Calculated properties

According to TASK on r2SCAN geometries, beryllium-doped InP (F-43m) with a dopant concentration of 6.1×10²⁰ atoms/cm³ (3.12% of the indium replaced) (ordered neutral dopants, r2SCAN+rVV10 lattice parameters of the pristine host, spin-orbit coupling neglected) (remark: not checked against measurements) has a Fermi energy measured down from the top of the valence band in the dopant-free host with as many holes and a uniform neutralizing background of 0.182 eV.

At the HSE06 on r2SCAN geometries level, GaAs (F-43m) at 6.25% C occupancy of the As site (1.4×10²¹ C atoms per cm³) (neutral dopants on a regular lattice, r2SCAN cell of the dopant-free crystal, SOC off) (remark: not checked against measurements) shows a Fermi energy measured down from the top of the valence band in the dopant-free host with as many holes and a uniform neutralizing background of 0.358 eV.

According to r2SCAN, silicon (space group Fd-3m) substitutionally doped with boron to 7.7×10²⁰ atoms/cm³ (1.56 atomic percent) (neutral dopants on a regular lattice, r2SCAN cell of the dopant-free crystal, SOC off) (remark: not checked against measurements) has an E_VBM − EF (pristine host, rigid bands, equal hole concentration) of 0.257 eV and a density of states at the Fermi energy for a rigid-band model of the pristine host with equal hole density of 4.7e+21 per eV per cm³.

At the TASK on r2SCAN+rVV10 geometries level, Se-site-doped 2H-WSe2 (P63/mmc) with an atomic ratio As/(Se + As) of 1.56% (5.0×10²⁰ cm⁻³) (non-SOC calculation, bulk layered phase, ordered array of charge-neutral dopants, undoped lattice constants from r2SCAN+rVV10) (remark: not checked against measurements; the sampled k-points may miss some valleys) shows a Fermi energy measured down from the top of the valence band in the dopant-free host with as many holes and a uniform neutralizing background of 0.265 eV.

According to LAK on r2SCAN geometries, germanium (space group Fd-3m) substitutionally doped with boron to 2.0×10²⁰ atoms/cm³ (0.463 atomic percent) (neutral dopants on a regular lattice, r2SCAN cell of the dopant-free crystal, SOC off, L valley used for the CBM) (remark: not checked against measurements) has a Fermi level position below the valence band maximum of 0.149 eV and an E_CBM − EF of 0.892 eV.

At the r2SCAN level, Si3Ge (P-4m2) with In on 1.04% of the Si sites (3.8×10²⁰ cm⁻³) (ordered alloy, periodic array of neutral dopants, site beside 2 Si and 2 Ge, at the undoped r2SCAN lattice, site symmetry mm2, no spin-orbit coupling) (remark: not checked against measurements; another form is close in energy, and other methods may prefer it) shows a Fermi level position below the valence band maximum of 0.168 eV and an E_CBM − EF of 0.617 eV.

According to r2SCAN, Si3Ge (P-4m2) with B on 0.694% of the Si sites (2.5×10²⁰ cm⁻³) (ordered alloy, periodic array of neutral dopants, site beside 4 Si, at the undoped r2SCAN lattice, site symmetry -42m, no spin-orbit coupling) (remark: not checked against measurements; another form is close in energy, and other methods may prefer it) has an E_VBM − EF (pristine host, rigid bands, equal hole concentration) of 0.147 eV and a density of states at the Fermi energy for a rigid-band model of the pristine host with equal hole density of 2.9e+21 per eV per cm³.

At the HSE06 on r2SCAN geometries level, B-doped Si3Ge (P-4m2, 2.08% of Si sites substituted, 7.5×10²⁰ cm⁻³) (ordered alloy, periodic array of neutral dopants, site beside 4 Si, at the undoped r2SCAN lattice, site symmetry -42m, no spin-orbit coupling) (remark: not checked against measurements; another form is close in energy, and other methods may prefer it) shows a Fermi level position below the valence band maximum of 0.294 eV and an E_CBM − EF of 1.109 eV.

According to r2SCAN, carbon-doped InAs (F-43m) with a dopant concentration of 5.6×10²⁰ atoms/cm³ (3.12% of the arsenic replaced) (ordered neutral dopants, r2SCAN+rVV10 lattice parameters of the pristine host, spin-orbit coupling neglected) (remark: not checked against measurements) has a Fermi energy measured down from the top of the valence band in the dopant-free host with as many holes and a uniform neutralizing background of 0.181 eV.

According to TASK on r2SCAN geometries, SiGe (F-43m) with Al on 3.7% of the Ge sites (8.7×10²⁰ cm⁻³) (ordered alloy, periodic array of neutral dopants, at the undoped r2SCAN lattice, no spin-orbit coupling) (remark: not checked against measurements) has an E_VBM − EF (pristine host, rigid bands, equal hole concentration) of 0.364 eV and a density of states at the Fermi energy for a rigid-band model of the pristine host with equal hole density of 3.9e+21 per eV per cm³.

At the r2SCAN level, magnesium-doped InAs (F-43m) with a dopant concentration of 5.6×10²⁰ atoms/cm³ (3.12% of the indium replaced) (ordered neutral dopants, r2SCAN+rVV10 lattice parameters of the pristine host, spin-orbit coupling neglected) (remark: not checked against measurements) shows an E_VBM − EF (pristine host, rigid bands, equal hole concentration) of 0.182 eV and a density of states at the Fermi energy for a rigid-band model of the pristine host with equal hole density of 4.7e+21 per eV per cm³.

According to r2SCAN, a 3C-SiC crystal (F-43m) with 1.5×10²¹ boron atoms per cubic centimeter incorporated on 3.12% of its carbon sites (neutral dopants on a regular lattice, r2SCAN cell of the dopant-free crystal, SOC off) (remark: not checked against measurements) has a Fermi energy measured down from the top of the valence band in the dopant-free host with as many holes and a uniform neutralizing background of 0.158 eV.